{"compound": "bare Si(111) reconstructed 2×2 with adatoms and rest atoms", "system": "C atom (in C3H9Si; bonded to 3 H and Si; one of 3 alike) of reacted SiMe3Cl (split into C3H9Si (on Si) and Cl (on Si)), coverage 0.65 per nm²", "method": "HSE06 ΔSCF on r²SCAN+rVV10 geometries", "remark": "its lab check passed, but had no case like this; the real surface's full reconstruction is left out; other products may be lower", "core-level C 1s binding energy (from the vacuum level of the adsorbate-free surface, calibrated to one measured line) [eV]": 288.63}
{"compound": "BAs", "space_group": "F-43m", "system": "in hydrostatic tension", "method": "DFT-r2SCAN", "volume change (at 12% mean linear strain) [%]": 40.5, "volume change (at 14% mean linear strain) [%]": 48.2, "volume change (at 16% mean linear strain) [%]": 56.1, "volume change (at 18% mean linear strain) [%]": 64.3, "volume change (at 20% mean linear strain) [%]": 72.8}
{"compound": "monoclinic ZrO2", "system": "N-Ti pair (N_O–Ti_Zr), charge 0, spin 1/2, on the O site with 3 Zr at a mean 2.09 Å, about C1 symmetry, nucleus: Ti with 6 O at 1.86 to 2.35 Å and 1 N at 1.96 Å, part of the defect, 1.96 Å from the atom with the most spin", "method": "DD-PBE0 on HSE06 geometries", "remark": "not checked against measurements; this charge is never the stable one", "quadrupole coupling eQVzz/h of ⁴⁷Ti [MHz]": -31.0}
{"compound": "initially adsorbate-free monoclinic HfO2(001) (restructured, HBr uptake of 8.5 molecules nm⁻²)", "system": "1.05 nm² cell", "method": "r²SCAN+rVV10", "remark": "a rebuilt layer, which a real surface needn't reach", "number of broken back bonds in the cell": 11}
{"compound": "reaction Ir(acac)(CO)2* → Ir(CO)2* + acac* on Ir(211) precovered with 7.7 NH per nm²", "system": "1.82 nm² cell, acac: acetylacetonate", "method": "harmonic transition-state theory on RPBE//rev-vdW-DF2", "remark": "it may split as it lands; may be too fast, as any rise to the separated fragments isn't counted; the reactant is unbound in this method, so this means little", "log10 of the forward rate constant in s⁻¹ (200 °C)": 11.2, "log10 of the forward rate constant in s⁻¹ (300 °C)": 11.5, "log10 of the forward rate constant in s⁻¹ (400 °C)": 11.7}
{"compound": "β-Si3N4", "system": "P-vacancy pair (P_Si–V_N), on the N site with 3 Si neighbours at a mean 1.74 Å, net spin 1 μB at charge +1 and 0 μB at charge 0", "method": "DFT-r2SCAN", "remark": "one charge is never the lowest (negative U); such values missed their lab check", "emission width at 0 K (electron capture at charge +1) [eV]": 0.59}
{"compound": "amorphous In-Zn oxide (In:Zn = 5:1)", "system": "O atom (bonded to 3 In and 1 Zn; 2.88 Å from the defect) at an O vacancy holding one H (charge +1; as H on metal; the missing O was bonded to 1 In and 2 Zn; nearest metals Zn at 1.8 Å, Zn at 1.9 Å, In at 2.0 Å, In at 3.2 Å and In at 3.7 Å)", "method": "DFT-r2SCAN", "remark": "not checked against measurements; a learned potential made the glass; without the cell's charged background, about 0.2 eV higher per unit of positive charge; with the core hole its sign may differ", "initial-state O 1s binding-energy shift (relative to its element's mean in the defect-free film) [eV]": 0.42, "initial-state O 1s binding-energy shift (relative to the same atom without the defect) [eV]": 0.26}
{"compound": "c-BN", "system": "interstitial B (B_i), net spin 0 μB at charge +3 and 1 μB at charge +2", "method": "HISS", "remark": "one charge is never the lowest (negative U); such values missed their lab check", "relaxation energy (charge +3, from the geometry of charge +2) [eV]": 2.33}
{"compound": "splitting of adsorbed CH3Br into adsorbed CH3 and one bromine adatom on the silicon-terminated (210) face of HfSi (axis lengths b < c < a)", "method": "harmonic transition-state theory on optB88-vdW//rev-vdW-DF2", "remark": "the same calculation in rev-vdW-DF2 missed its lab check on barriers", "log10 of the forward rate constant in s⁻¹ (200 °C)": 7.0, "log10 of the forward rate constant in s⁻¹ (300 °C)": 7.9, "log10 of the forward rate constant in s⁻¹ (400 °C)": 8.6, "log10 of the backward rate constant in s⁻¹ (300 °C, per site at unit coverages)": -2.3, "log10 of the reaction probability per collision from the gas (300 °C)": -0.2}
{"compound": "Ge–Ge bond oxidation in GeH(GeH3)(OH)-GeH3 (a germanium cluster model) by H2SO5 in aqueous solution", "system": "3 further explicit waters, etchant at 1 mol/L, its parts already together, multistep oxidation", "method": "ωB97M-V/SMD//B3LYP-D4", "remark": "this method missed its lab check", "electronic energy of the reactant complex relative to the separated reactants [kJ/mol]": -47.7, "electronic energy of the first intermediate relative to the separated reactants (adduct) [kJ/mol]": -38.1, "electronic energy of the second transition state relative to the separated reactants (H transfer) [kJ/mol]": -29.0, "electronic energy of the second intermediate relative to the separated reactants (adduct) [kJ/mol]": -29.7, "electronic energy of the product complex relative to the separated reactants [kJ/mol]": -445.8}
{"compound": "loss of one H atom from adsorbed CHC to the Rh(100) surface, leaving C2* and H*", "method": "harmonic transition-state theory on r²SCAN+rVV10//rev-vdW-DF2", "remark": "the same calculation in rev-vdW-DF2 missed its lab check on barriers", "log10 of the forward rate constant in s⁻¹ (200 °C)": -1.4, "log10 of the forward rate constant in s⁻¹ (300 °C)": 1.2, "log10 of the forward rate constant in s⁻¹ (400 °C)": 3.0, "log10 of the backward rate constant in s⁻¹ (300 °C, per site at unit coverages)": 6.1}
{"compound": "gas-phase adduct of Nb(CH3O)Cl4 with CH3OH preceding protonolysis to Nb(CH3O)2Cl3 and HCl", "system": "singlet", "method": "ωB97X-D3(BJ)", "entropy at 298 K and 1 bar relative to the separated reactants [J/(mol K)]": -156.7, "total Hirshfeld charge on the first reactant's atoms [e]": -0.18}